First-principles data

Compound, Space group, System, Theory, Work function [eV]
Mo2 Ru1 Ti2, I4/mmm, "(110) surface plane, 8.7 Å slab", rev-vdW-DF2, 4.6
IrCo, Pnma, "(010) surface, 8.4 Å film", DFT-PBEsol, 5.4
Cl2 O2 Os1, -, isolated sheet, DFT-PBEsol, 6.9
RhPd2In6, P-3m1, "(0001) surface, 10.8 Å film", DFT-HSE06, 3.8
Ca1 Zn1, Pm-3m, "(110) surface plane, 15.3 Å slab", r2SCAN+rVV10, 3.2
Nb1 Ni4, Imma, "(001) surface plane, 18.3 Å slab", DFT (LDA), 5.1
Cu1 Ga6 Pd5, Cmmm, "(010) surface plane, 19.5 Å slab", DFT-r2SCAN, 4.7
TiNb2Mo3, P4/mmm, "(110) surface, 4.5 Å film", DFT-PBEsol, 4.5
Ca1 Ga1 Rh2 Si1, P4/nmm, "(100) surface plane, 6.2 Å slab", SOGGA, 4.1
Ag2ZnF5, Cmcm, "(001) surface, 15.9 Å film", MS-B86bl, 6.5
Hf1 Si1 Ti1, P-62m, "(10-10) surface plane, 18.0 Å slab", r2SCAN+SOC, 3.8
MnAuAg, I4mm, "(110) surface, 4.7 Å film", r2SCAN+rVV10, 4.4